| Compound | System | Theory | Remark | Result |
|---|---|---|---|---|
| the gas-phase protolysis SiHClI2 + HI → SiHI3 + HCl | - | PBE0-D3(BJ)//ωB97X-D3(BJ) | - | reaction enthalpy at 298 K 9.2 kJ/mol |
| gas-phase ligand-exchange reaction WO₂Cl₂ + Al(C₂H₅)₃ → WO₂(C₂H₅)Cl + Al(C₂H₅)₂Cl | - | ωB97M-V//ωB97X-D3(BJ) | not checked against measurements | reaction enthalpy at 298 K -68.6 kJ/mol; Gibbs energy of reaction at 100 °C and 1 bar -73.2 kJ/mol; Gibbs energy of reaction at 200 °C and 1 bar -74.7 kJ/mol; Gibbs energy of reaction at 300 °C and 1 bar -76.1 kJ/mol; Gibbs energy of reaction at 400 °C and 1 bar -77.6 kJ/mol |
| the gas-phase ligand exchange NbH3F2 + SiH4 → NbH4F + SiH3F | - | r²SCAN-D4//ωB97X-D3(BJ) | not checked against measurements | reaction enthalpy at 298 K 116.1 kJ/mol |
| the gas-phase ligand exchange NbI5 + TiCl4 → NbClI4 + TiCl3I | - | r²SCAN-D4//ωB97X-D3(BJ) | not checked against measurements | reaction enthalpy at 298 K -2.5 kJ/mol |
| gas-phase ligand-exchange reaction ReF₆ + SiH₂I₂ → ReF₅I + SiH₂FI | - | PW6B95-D3(BJ)//ωB97X-D3(BJ) | not checked against measurements; strong spin-orbit coupling is left out | reaction enthalpy at 298 K -49.9 kJ/mol |
| gas-phase ligand-exchange reaction RuF₅ + Al(CH₃)₂Cl → RuClF₄ + Al(CH₃)₂F | - | ωB97M-V//ωB97X-D3(BJ) | not checked against measurements | reaction enthalpy at 298 K -82.7 kJ/mol; Gibbs energy of reaction at 100 °C and 1 bar -82.7 kJ/mol; Gibbs energy of reaction at 200 °C and 1 bar -82.7 kJ/mol; Gibbs energy of reaction at 300 °C and 1 bar -82.8 kJ/mol; Gibbs energy of reaction at 400 °C and 1 bar -82.8 kJ/mol |
| CoCl₂ + SiH₂Cl₂ → Co(SiH₂Cl)Cl₃ (gas phase, oxidative addition) | - | CCSD(T)//ωB97X-D3(BJ) | the same calculation in ωB97M-V missed its lab check on transition metals' reaction enthalpies; a large T1 diagnostic; a species has a lower, rearranged form; a species is a high-lying sextet, not what would really form | reaction enthalpy at 298 K 251.5 kJ/mol |
| gas-phase proton-transfer reaction RuF₅ + CH₃CH₂OH → Ru(CH₃CH₂O)F₄ + HF | - | CCSD(T)//ωB97X-D3(BJ) | the same calculation in ωB97M-V missed its lab check on transition metals' reaction enthalpies | reaction enthalpy at 298 K -92.5 kJ/mol |
| IrCl₃ + HI → IrHCl₃I (gas phase, oxidative addition) | - | PW6B95-D3(BJ)//ωB97X-D3(BJ) | the same calculation in ωB97M-V missed its lab check on transition metals' reaction enthalpies; strong spin-orbit coupling is left out | reaction enthalpy at 298 K -71.3 kJ/mol |
| gas-phase reaction MoO2(acac)2 + cyclo[NHSiH2NHSiH2] → MoO2(NHSiH2NHSiH2OC(CH3)(CHC(O)(CH3)))(acac) | second reactant: a molecular model of a silazane ring of two Si; surface modeled: silicon nitride; acac: acetylacetonate | r²SCAN-D4//ωB97X-D3(BJ) | not checked against measurements; a structure keeps a stray imaginary mode | reaction enthalpy at 298 K -65.9 kJ/mol |
| the gas-phase ligand exchange Hf(N(CH3)2)3Cp + Si2H6 → HfH(N(CH3)2)2Cp + CH3N(CH3)SiH2SiH3 | - | ωB97M-V//ωB97X-D3(BJ) | not checked against measurements | reaction enthalpy at 298 K 43.9 kJ/mol; Gibbs energy of reaction at 100 °C and 1 bar 34.6 kJ/mol; Gibbs energy of reaction at 200 °C and 1 bar 32.0 kJ/mol; Gibbs energy of reaction at 300 °C and 1 bar 29.4 kJ/mol; Gibbs energy of reaction at 400 °C and 1 bar 26.8 kJ/mol |
| the gas-phase ligand exchange WH2F4 + AlH3 → WH3F3 + AlH2F | - | PW6B95-D3(BJ)//ωB97X-D3(BJ) | not checked against measurements | reaction enthalpy at 298 K -99.6 kJ/mol |
| the gas-phase silylation W(CH3)6 + SiH4 → W(SiH3)(CH3)5 + CH4 | - | PW6B95-D3(BJ)//ωB97X-D3(BJ) | not checked against measurements | reaction enthalpy at 298 K -67.6 kJ/mol |
| the gas-phase oxidative addition TaHCp2 + Cl2 → TaHCp2Cl2 | - | ωB97M-V//ωB97X-D3(BJ) | this method missed its lab check on transition metals' reaction enthalpies; strong spin-orbit coupling is left out | reaction enthalpy at 298 K -449.0 kJ/mol; Gibbs energy of reaction at 100 °C and 1 bar -387.7 kJ/mol; Gibbs energy of reaction at 200 °C and 1 bar -371.1 kJ/mol; Gibbs energy of reaction at 300 °C and 1 bar -354.5 kJ/mol; Gibbs energy of reaction at 400 °C and 1 bar -338.0 kJ/mol |
| gas-phase ligand exchange MoO2(acac)2 + Al(CH3)3 → MoO2(acac)(CH3) + Al(acac)(CH3)2 | acac: acetylacetonate | ωB97M-V//ωB97X-D3(BJ) | not checked against measurements | reaction enthalpy at 298 K -132.0 kJ/mol; Gibbs energy of reaction at 100 °C and 1 bar -135.1 kJ/mol; Gibbs energy of reaction at 200 °C and 1 bar -136.7 kJ/mol; Gibbs energy of reaction at 300 °C and 1 bar -138.5 kJ/mol; Gibbs energy of reaction at 400 °C and 1 bar -140.4 kJ/mol |